Calculated properties

## Nb4WSe10 [Cm], neutral Se vacancy (site 6 of 10), 45-atom cell, from the pure elements
PET-OMAD-S (machine-learned potential) results
remark: doubtful: it includes the strain energy of another functional's geometry
formation energy E_f: 2.89 eV

## In7P2As2Sb3 [I-4m2], neutral As vacancy, 28-atom cell, from the pure elements
TM results
remark: doubtful: it includes the strain energy of another functional's geometry
formation energy E_f: 1.91 eV

## Zr3Nb2CN4 [Cm, #8], C_N[0] (site 1 of 4), 30-atom cell, μi = μi(pure element)
r2SCAN+SOC results
remark: doubtful: it includes the strain energy of another functional's geometry
formation energy E_f: 1.19 eV

## Hf2ZrS4Se2, V_Hf[0] (site 2 of 2) in a sheet, 36-atom cell, μi = μi(pure element)
DFT (PBEsol) results
formation energy E_f: 7.41 eV